With transition-state theory on HSE06-D3(BJ)//r2SCAN+rVV10 with a CCSD(T) cluster correction, we obtain for the etch step (*O)3SiF + H2O(g) → (*O)2SiF(OH) + *OH (H2O breaking the Si-O back bond) on amorphous SiO₂ slab carrying 4.1 F atoms per nm² of surface (Si site, starting coordination 1 F (1.56 Å) + 3 O (1.61, 1.62, 1.64 Å), rupture of the 1.62 Å bond, lateral cell area 1.45 nm²) (remark: r2SCAN+rVV10 missed its lab check on barriers; one patch of a glass that a learned potential made; one site of one small amorphous model; the surface is metastable, as it has a lower form) a log₁₀[r(1 Torr, 25 °C)/s⁻¹] for reaction from the gas phase (r per free site) of -17.4, a log₁₀[r(1 Torr, 250 °C)/s⁻¹] for reaction from the gas phase (r per free site) of -9.2, a log₁₀[r(1 Torr, 600 °C)/s⁻¹] for reaction from the gas phase (r per free site) of -4.7, a common logarithm of the rate coefficient in s⁻¹ for crossing the barrier from the adsorbed state at 25 °C of -10.9 and a common logarithm of the rate coefficient in s⁻¹ for crossing the barrier from the adsorbed state at 250 °C of -1.4.
Calculations on the etch step (*Ge)SiH3 + HCl(g) → *GeH + SiH3Cl(g) (HCl breaking the last Si-Ge back bond) on Ge(111), with one H on each top Ge atom (1.25 nm² cell) with transition-state theory on HSE06-D3(BJ)//r2SCAN+rVV10 with a ωB97M-V cluster correction (remark: r2SCAN+rVV10 missed its lab check on barriers) yield a log₁₀[r(1 Torr, 25 °C)/s⁻¹] for reaction from the gas phase (r per free site) of -21.2, a log₁₀[r(1 Torr, 250 °C)/s⁻¹] for reaction from the gas phase (r per free site) of -11.2, a log₁₀[r(1 Torr, 600 °C)/s⁻¹] for reaction from the gas phase (r per free site) of -5.8, a common logarithm of the rate coefficient in s⁻¹ for crossing the barrier from the adsorbed state at 25 °C of -14.8 and a common logarithm of the rate coefficient in s⁻¹ for crossing the barrier from the adsorbed state at 250 °C of -3.8.